Simulation summary

Calculations on the reaction Si-H + H2O → Si-OH + H2 of one molecule with one Si-H bond in hydrogenated amorphous silicon carbonitride (SiCN:H) with 39% H (modelled as Si36N22C28H54) (at one 1.49 Å bond picked for a low transition state, with the attacked Si bonded to 1 H, 2 N and 1 C, and the leaving H to 1 Si, in the product) with r2SCAN+rVV10 (remark: the glass is a bond-switching model) yield a Bader charge of the attacked Si of 3.02 e and a Bader charge of the molecule's O of -1.47 e.